Calculated properties

Task: estimate the LDA result for Fe2NbZrAsP (Pmn2_1) (remark: doubtful: it includes the strain energy of another functional's geometry).
Answer: enthalpy of mixing ΔH_mix from the Pmn21 end members ZrNbFe2P2 and ZrNbFe2As2 7.070 meV/atom